Simulation summary

## barium platinum gold arsenide (Ba2PtAuAs2) (Amm2, orthorhombic)
vdW-DF2 results
remark: doubtful
density of states N(E) averaged over approximately EF ± 0.4 eV: 0.316 states/eV per atom

## NbMo3CN3 (P3m1)
r2SCAN results
density of states N(E) averaged over approximately EF ± 0.4 eV: 0.344 states/eV per atom

## intermetallic AgAu7 (Fm-3m, cubic), neutral v_Au (next to 2 Ag and 10 Au), supercell of 32 atoms
r2SCAN+D3(BJ) results
density of states N(E) averaged over approximately EF ± 0.4 eV: 0.257 states/eV per atom

## intermetallic NaHg (Cmcm, orthorhombic), Cd_Na (14-fold site), 25% Cd doping
revPBE+D3(BJ) results
density of states N(E) averaged over approximately EF ± 0.4 eV: 0.408 states/eV per atom

## L11 PtCu, neutral v_Cu, supercell of 32 atoms
PBE results
density of states N(E) averaged over approximately EF ± 0.4 eV: 0.570 states/eV per atom

## Ge1 Mg1 N4 Pb2 (I-4, tetragonal), Ag_Ge, site fraction 1/4
r2SCAN+D3(BJ) results
density of states N(E) averaged over approximately EF ± 0.4 eV: 0.243 states/eV per atom

## Hf2CN (R-3m), Mo substituting for Hf (next to 3 C and 3 N), under -0.5% of biaxial strain in the (0001) plane ({111} on the underlying cubic axes), 1 in 16
PBEsol results
density of states N(E) averaged over approximately EF ± 0.4 eV: 0.260 states/eV per atom

## RuCu2Al6 (P-3m1), neutral Al-on-Ru antisite, 36-atom cell
PBE results
density of states N(E) averaged over approximately EF ± 0.4 eV: 0.343 states/eV per atom

## palladium cadmium arsenide (Pd5CdAs) (P4/mmm, tetragonal), Zn_Pd (12-fold site), 20% Zn doping
PBE results
density of states N(E) averaged over approximately EF ± 0.4 eV: 0.350 states/eV per atom

## face-centered cubic lanthanum
PBEsol results
density of states N(E) averaged over approximately EF ± 0.4 eV: 1.641 states/eV per atom

## half-Heusler MgCuBi (F-43m), neutral Mg vacancy, 24-atom cell
PBE+D3 results
density of states N(E) averaged over approximately EF ± 0.4 eV: 0.243 states/eV per atom

## C3 Pb1 Si3 Sn1 (Pm, monoclinic)
r2SCAN results
density of states N(E) averaged over approximately EF ± 0.4 eV: 0.223 states/eV per atom

## tantalum niobium selenide (TaNb3Se8) (P3m1, trigonal), neutral Ta_i, supercell of 36 atoms
LDA results
density of states N(E) averaged over approximately EF ± 0.4 eV: 0.507 states/eV per atom

## intermetallic Be4TiV (F-43m, cubic), neutral Va_Ti, supercell of 24 atoms
PBEsol results
density of states N(E) averaged over approximately EF ± 0.4 eV: 0.815 states/eV per atom
total magnetic moment per cell: 0.004 Bohr magnetons
maximum site-projected spin moment: 0.001 Bohr magnetons

## tin germanide (SnGe3) (R3m, rhombohedral), As_Ge (next to 1 Ge and 3 Sn), site fraction 1/21
PBE results
remark: doubtful
density of states N(E) averaged over approximately EF ± 0.4 eV: 0.135 states/eV per atom

## intermetallic Fe2CoRh (Fm-3m, cubic)
PBEsol results
remark: doubtful
density of states N(E) averaged over approximately EF ± 0.4 eV: 0.878 states/eV per atom